Computed values

| Crystal | Symmetry | Case | Functional | Remark | Result |
|---|---|---|---|---|---|
| ordered Sr$_8$AuZr$_{1.5}$Ti$_{5.5}$O$_{24}$ | P1 | - | r2SCANh | - | computed band gap 1.87 eV |
| Sr4AgO4(O2) | C2/c | - | r2SCAN meta-GGA | - | density 5.41 g cm⁻³; energy above the lowest-energy combination of other phases 95 meV per atom; atomisation energy per atom 4.64 eV/atom |
| Sr$_{12}$Ca$_4$BiAs$_3$Te$_{10}$ | R$\bar{3}$m | - | r2SCAN+rVV10 | - | density 4.56 g cm⁻³; energy above the lowest-energy combination of other phases 14 meV per atom; atomisation energy per atom 4.09 eV/atom |
| LiSr$_3$AlAs$_2$Se$_2$ | P2/m | neutral V$_\text{Se}$ center | r2SCAN meta-GGA | - | change in total cell magnetization due to one vacancy 0.00 Bohr magnetons |
| V$_3$Mo$_2$B$_{12}$ | P6/mmm | - | r2SCAN meta-GGA | - | density 5.79 g cm⁻³; atomisation energy per atom 6.35 eV/atom; total DOS at the Fermi energy 0.312 per eV per atom |
| Zr$_3$(CN$_2$)N$_3$ | Pmmm | - | r2SCAN meta-GGA | - | density 4.59 g cm⁻³; energy above the lowest-energy combination of other phases 162 meV per atom; atomisation energy per atom 6.68 eV/atom; total DOS at the Fermi energy 0.09 per eV per atom |
| W$_4$CoNiB$_4$(121) | Pmmm | non-spin-polarized | r2SCAN meta-GGA | - | work function Φ 4.66 eV |
| Cu$_2$CdSnTeSe$_3$ | Cm | - | HSE06+D3 | - | volume 24.9 A^3/atom |
| CuPd$_7$S$_8$ | P2/m | - | r2SCAN meta-GGA | −0.03 eV and −0.36 eV on other faces | ΔE_S* (r2SCAN) -0.44 eV |
| Pt$_3$Ag | Cmmm | - | r2SCAN meta-GGA | - | magnetization M 0.00 μ_B/atom |
| nickel(II) stannate (NiSnO$_3$) | R3c | ion: O, by: vacancy, directions: 3 | a learned potential (on structures that it relaxed and DFT didn't) | - | E$_m$(V_O) for 3D percolation (MLIP) 1.02 eV |
| LiCuO$_2$ | P2$_1$/c | - | r2SCAN meta-GGA | - | magnetization M 0.00 μ_B/atom |
| La2InAlO6 | P21/c | - | r2SCAN meta-GGA | - | volume 12.5 A^3/atom |
| TaCu$_3$Po$_4$ | P$\bar{4}$3m | - | r2SCAN meta-GGA | - | magnetization M 0.00 μ_B/atom |
| AlGe$_3$V$_8$O$_{16}$ | P$\bar{4}$m2 | - | r2SCAN meta-GGA | - | magnetization M 0.00 μ_B/atom |
| YIr$_3$ | P6$_3$/mmc | - | r2SCAN meta-GGA | - | ΔH$_f$ -0.65 eV/atom |